First-principles data

Q: What does DFT (PBEsol) give for FeNi4Zn3 in P4/mmm (+1% biaxial strain in the (001) plane)?
A: The strain energy per atom is 0.594 meV atom⁻¹ and the mean in-plane stress (negative in compression) is 0.974 GPa.

Q: What does MACE-MPA-0 (machine-learned potential) give for Li2AgAsSeS3 in Cm (+1.2% biaxial strain in the (100) plane)?
A: The strain energy per atom is 1.083 meV atom⁻¹ and the mean in-plane stress (negative in compression) is 0.635 GPa.

Task: estimate the r2SCAN+D3(BJ) result for ordered Ga0.625Al0.375Se0.625S0.375 in P3m1 (+1.5% uniaxial strain along [1-100]).
Answer: strain energy per atom 1.538 meV atom⁻¹ and σ (uniaxial, tension positive) 1.489 GPa

Task: estimate the PET-MAD-S 1.6 (machine-learned potential) result for Zr3Bi2Sb in Cmcm (-1.5% uniaxial strain along [010]).
Answer: strain energy per atom 2.116 meV atom⁻¹ and σ (uniaxial, tension positive) -1.841 GPa

Task: estimate the r2SCAN meta-GGA result for Rh8Ge in I4/mmm (+1.5% biaxial strain in the (110) plane) (remark: doubtful).
Answer: strain energy per atom 3.841 meV atom⁻¹

Q: What does r2SCAN meta-GGA give for rock-salt niobium monocarbide (+1.12% shear strain between [110] and [001])?
A: The strain energy per atom is 0.753 meV atom⁻¹ and the shear stress σs is 1.990 GPa.

Task: estimate the r2SCAN meta-GGA result for Ba2Ga3Al4Ge in P-4m2 (+3% biaxial strain in the (001) plane) (remark: doubtful).
Answer: strain energy per atom 13.47 meV atom⁻¹

Task: estimate the MACE-MPA-0 (machine-learned potential) result for TiCoCu in I4mm (+0.8% biaxial strain in the (001) plane).
Answer: strain energy per atom 1.496 meV atom⁻¹ and mean in-plane stress (negative in compression) 2.304 GPa

Task: estimate the r2SCAN+rVV10 result for ordered Zr0.5Ti0.5S0.5Se1.5 in Pm (+1% uniaxial strain along [001]).
Answer: strain energy per atom 0.751 meV atom⁻¹ and σ (uniaxial, tension positive) 1.163 GPa

Task: estimate the r2SCAN meta-GGA result for Ni2GeS4 in Fd-3m (-3% biaxial strain in the (001) plane) (remark: doubtful).
Answer: strain energy per atom 2.707 meV atom⁻¹

Task: estimate the MACE-MPA-0 (machine-learned potential) result for Nb2RuCo3 in R-3m (+3% biaxial strain in the (0001) plane).
Answer: strain energy per atom 23.50 meV atom⁻¹ and mean in-plane stress (negative in compression) 8.870 GPa

Q: What does SevenNet-0 (machine-learned potential) give for Pt2In3 in P-3m1 (-1% uniaxial strain along [11-20])?
A: The strain energy per atom is 0.394 meV atom⁻¹ and the σ (uniaxial, tension positive) is -0.592 GPa.

Task: estimate the MACE-MPA-0 (machine-learned potential) result for Ti2AlN in P63/mmc (+0.75% biaxial strain in the (11-20) plane).
Answer: strain energy per atom 1.690 meV atom⁻¹ and mean in-plane stress (negative in compression) 2.692 GPa

Q: What does PET-OMat-S (machine-learned potential) give for In4Ga2N3As3 in P3m1 (+2.25% biaxial strain in the (0001) plane, other dimensions held)?
A: The strain energy per atom is 9.020 meV atom⁻¹ and the mean in-plane stress (negative in compression) is 2.970 GPa.

Q: What does DFT (PBEsol) give for MgGa2HfO6 in R3 (-1.5% uniaxial strain along [0001])?
A: The strain energy per atom is 1.700 meV atom⁻¹ and the σ (uniaxial, tension positive) is -3.205 GPa.

Task: estimate the DFT (PBEsol) result for TaV5Rh2 in P-4m2 (+1% biaxial strain in the (001) plane).
Answer: strain energy per atom 3.887 meV atom⁻¹ and mean in-plane stress (negative in compression) 4.703 GPa